Simulation summary

Compound	Symmetry	Case	Method	Result
In2PAs	P-4m2	+0.75% uniaxial strain along [001]	LDA	energy relative to the unstrained structure 0.261 meV per atom; applied uniaxial stress (σ > 0 for tension) 0.418 GPa
Ba4CaZr5O15	Cmmm	-2% uniaxial strain along [001]	PET-OMat-S (machine-learned potential)	energy relative to the unstrained structure 5.160 meV per atom; applied uniaxial stress (σ > 0 for tension) -5.655 GPa
ZrGe2SiO8	Cmmm	+1.6% biaxial strain in the (001) plane	revPBE	energy relative to the unstrained structure 4.398 meV per atom; direction-averaged in-plane stress σip (positive for tension) 4.086 GPa
trigonal GaBN2	P3m1, No. 156	+1.6% biaxial (0001) strain at constant perpendicular cell length	MACE-MPA-0 (machine-learned potential)	energy relative to the unstrained structure 6.827 meV per atom; direction-averaged in-plane stress σip (positive for tension) 7.638 GPa
D022 GaMn3	-	+2% [100] uniaxial strain	PET-OMat-S (machine-learned potential)	energy relative to the unstrained structure 0.565 meV per atom; applied uniaxial stress (σ > 0 for tension) 1.378 GPa
monoclinic ordered Si1.5Ge0.5C	Cm, No. 8	biaxial ε∥ = +1.5%, (001) plane	PET-MAD-S 1.6 (machine-learned potential)	energy relative to the unstrained structure 5.096 meV per atom; direction-averaged in-plane stress σip (positive for tension) 3.998 GPa
orthorhombic PdSr2O3	Immm, No. 71	-1% [001] uniaxial strain	GGA-PBEsol	energy relative to the unstrained structure 1.219 meV per atom; applied uniaxial stress (σ > 0 for tension) -2.513 GPa
tetragonal RuZrSr2O6	I4/m, No. 87	biaxial ε∥ = -1%, (001) plane	MACE-MPA-0 (machine-learned potential)	energy relative to the unstrained structure 2.180 meV per atom; direction-averaged in-plane stress σip (positive for tension) -2.600 GPa